Computed values

With LDA (VWN), we obtain for tetragonal thallium indium telluride (-2% biaxial strain in the (100) plane) a calculated bandgap energy of 0.51 eV. Experiment gives unstrained TlInTe2 (I4/mcm) a band gap of 0.86 eV (indirect).
Calculations on V3ZrS8 [R-3m] (on the lattice of Hf3ZrS8) with LDA yield a calculated bandgap energy of 0.00 eV.